Computed values

Si2N2O (space group Cmc21), Bi on Si's site, charge 0, spin 1/2, about C1 symmetry, nucleus: Si with 1 O at 1.61 Å and 3 N at 1.68 to 1.75 Å, 4.83 Å from the atom with the most spin
functional: hybrid DFT (HSE06)
site spin magnetisation (Voronoi-cell integration): 0.008 electrons
spin-up minus spin-down s occupation in the atom's PAW sphere: -0.001 electrons
p-orbital spin population in the atom's PAW sphere: 0.001 electrons
Nd↑ − Nd↓ in the atom's PAW sphere: 0.004 electrons

CHCCHO* + O* → CHCCO* + OH* step on the (100) surface of Rh
functional: rev-vdW-DF2
r(C···H) of the scissile bond in the transition structure: 1.39 Å
H···O distance in the TS geometry (bond making): 1.20 Å
ν_imag of the transition state (magnitude, slab frozen): 1234 cm-1
q_Bader(ads) at the TS: -0.92 e
ZPE correction to Ea,fwd: -0.14 eV

homogeneous gas reaction Si(CH3)4 + O → Si(CH2)(CH3)3 + OH (abstraction by O)
functional: transition-state theory with Eckart tunneling on ωB97M-V//ωB97X-D3(BJ)
log₁₀ of the second-order rate constant (cm³ molecule⁻¹ s⁻¹) in the infinite-pressure limit at 100 °C: -13.2
log₁₀ of the second-order rate constant (cm³ molecule⁻¹ s⁻¹) in the infinite-pressure limit at 200 °C: -12.8
log₁₀ of the second-order rate constant (cm³ molecule⁻¹ s⁻¹) in the infinite-pressure limit at 300 °C: -12.5
log₁₀ of the second-order rate constant (cm³ molecule⁻¹ s⁻¹) in the infinite-pressure limit at 400 °C: -12.2

polar orthorhombic Hf0.5Zr0.5O2 (space group Pca2_1) with 12.5% of the cations replaced by Ta and 6.25% of the anions replaced by N, all stresses relaxed to zero, one SQS model Hf14Zr14Ta4O60N4, homogeneous (not domain-wall) switching with polar and spacer layers swapped
functional: DFT (r2SCAN)
remark: the same calculation in r2SCAN+rVV10 missed its lab check; another path to the same state is lower; real films switch at far lower fields
Ec,int from the path's maximum slope, forward direction: 14.0 MV/cm
ideal coercive field from the steepest point of the switching energy profile, backward: 9.6 MV/cm

pristine α-Al2O3(0001), Se atom (bonded to 2 H, and to Al of the surface) of intact adsorbed H2Se, θ = 0.73 nm⁻²
functional: HSE06 ΔSCF on r²SCAN+rVV10 geometries
remark: its lab check passed, but had no case like this; its calibration, in a metal, may not carry over; at best metastable, as a reacted form is lower
EB(Se 3d5/2) (adsorbate-free surface E_vac = 0, calibrated to one experimental line): 62.11 eV

β-Si3N4(0001) with 6.0 OH/nm² and 6.0 NH/nm², band of the antisymmetric Si-N stretch of NH bonded to two Si (mixed with the Si-O stretch of OH bonded to Si; one mode per cell) at the reacting site before the step O-H* + HfCl4 → O-HfCl3* + HCl, cell covering 1.5 square nanometres
functional: DFT-PBEsol
remark: such values missed their lab check in r2SCAN+rVV10
harmonic wavenumber: 932 cm-1

amorphous InGaZnO_x (In/Ga/Zn molar ratio 1/3/2), O atom (neighbours Ga at 1.81 Å (which has 4 O), Zn at 1.89 Å (4 O), In at 2.17 Å (5 O)), no defects, quench #7, broadening = 1 eV, energy calibrated to expt. ZnO peak
functional: r²SCAN with half a core hole
remark: not checked against measurements; a learned potential made the glass
maximum cross section σ_max of the sole O K-edge absorption peak: 1.22 Mb

the reaction CO* → C* + O* on Mo(110) precovered with 10.7 F per nm², 1.12 nm² cell
functional: harmonic transition-state theory on optB88-vdW//rev-vdW-DF2
remark: the same calculation in rev-vdW-DF2 missed its lab check on clean surfaces' barriers; the layer rearranges into a higher form than its reference, and a lower one may exist; the layer has a lower arrangement that the search missed
lg(k_fwd/s⁻¹) at 200 °C: -1.3
lg(k_fwd/s⁻¹) at 300 °C: 0.9
lg(k_fwd/s⁻¹) at 400 °C: 2.5

CH2CH2I on CH2CHCH2/Ru(0001) at a precoverage of 2.9 CH2CHCH2/nm², 1.02 nm² of surface per periodic cell
functional: RPBE//rev-vdW-DF2
remark: the same calculation in rev-vdW-DF2 missed its lab check on clean surfaces; an adsorbed state may be short-lived
formation energy taking CH4(g), HI(g) and H2(g) as reference states: 3.03 eV

diamond cubic Si (space group Fd-3m, cubic), substitutional gold impurity paired with a substitutional indium impurity, lowest-energy configuration for each charge state
functional: DD-r²SCAN
trace of the relaxation volume tensor for q = +1, EF at the VBM: 13.9 Å³
relaxation volume of the defect with charge +1, electron chemical potential at the CBM: 11.2 Å³
min. slope of formation energy vs. (001) biaxial tensile strain across orientational variants of the defect, q = +1, EF = VBM: -145 meV/%
max. slope of formation energy vs. (001) biaxial tensile strain across orientational variants of the defect, q = +1, EF = VBM: -91 meV/%
strain sensitivity of the defect formation energy under [110] uniaxial tensile stress, signed minimum over orientations (q = +1, Fermi level at VBM): -127 meV/%
upper limit over orientations of the formation energy vs. tensile strain slope, uniaxial stress along [110], charge +1, Fermi energy at the valence band edge: -8 meV/%

β-Ga2O3, iron replacing gallium paired with silicon replacing gallium, lowest-energy configuration for each charge state
functional: DD-r²SCAN
remark: the supercell may bias an open shell's anisotropy; not checked against measurements
minimum principal component of the elastic dipole tensor, charge state +1, Fermi level at the valence band maximum (positive for expansion): -4.2 eV
intermediate principal component of the defect elastic dipole in charge state +1, Fermi energy at the valence-band maximum, positive for a defect that expands the host: -3.6 eV
maximum eigenvalue of the elastic dipole tensor Pij for q = +1 and EF = E_VBM (positive = expansive): -1.8 eV

Zn2SnO4 (P4122) with substitutional W_Sn on 6.25% of Sn sites, 7.7×10²⁰ /cm³, periodic dopants in the neutral charge state, lattice vectors of the r2SCAN-relaxed undoped host, spin-orbit effects omitted
functional: TASK on r²SCAN geometries
remark: not checked against measurements; dopant states pin the Fermi level, so the carrier count is an estimate
centroid of the second-lowest majority-spin W d band in the conduction band, measured from the valence band maximum: 4.00 eV
bottom of the second-lowest majority-spin W d level in the conduction band above the valence band edge: 3.94 eV
upper edge of the second-lowest majority-spin tungsten d level in the conduction band above the valence-band maximum: 4.02 eV
filling of the second-lowest majority-spin W d level in the conduction band: 0.0 %
share on W of the second-lowest majority-spin W d level in the conduction band: 64 %

hydroxylated α-cristobalite SiO2(101) (single silanols, 4.9 OH/nm²), band of the O-H stretch of weakly hydrogen-bonded OH bonded to Si (4 modes per cell) at the reacting site before the step O-MoOCl3* + NH3 → O-MoOCl2(NH2)* + HCl (earlier: MoOCl4 binds at O-H and loses Cl as HCl), cell covering 1.6 square nanometres
functional: rev-vdW-DF2
remark: such values missed their lab check in r2SCAN+rVV10
intensity-weighted harmonic frequency ΣI_iω_i/ΣI_i: 3615 cm-1

antipolar Pbca phase of HfO2 with La substituted on 6.25% of the cation sites and 1.56% of the O sites vacant for charge compensation, on a (001) polar-phase template at +2% epitaxial strain, in its own energetically favored orientation, one Hf30La2O63 quasirandom configuration
functional: r²SCAN+rVV10
volume per cation: 34.17 Å³
average biaxial film stress σf (compressive negative): 6.6 GPa

single In adatom on hydroxylated monoclinic HfO2(-111), with 2.3 terminal OH and 2.3 bridging OH per nm², before reaction with the surface
functional: HSE06+D3(BJ)//r²SCAN+rVV10
remark: the same calculation in r2SCAN+rVV10 missed its lab check
energy required to remove the adatom from the surface to vacuum as a free atom: 1.53 eV

elementary step BHOC(CF3)(CHC(CF3)(O))* → BOC(CF3)(CHC(CF3)(O))* + H* over the Ir(100) slab
functional: harmonic transition-state theory on RPBE//rev-vdW-DF2
remark: the saddle is mainly another motion than the bond's breaking
lg(k_fwd/s⁻¹) at 200 °C: 10.8
lg(k_fwd/s⁻¹) at 300 °C: 11.1
lg(k_fwd/s⁻¹) at 400 °C: 11.4
300 °C reverse rate constant per site at unit coverages, log10(k/s⁻¹): 2.8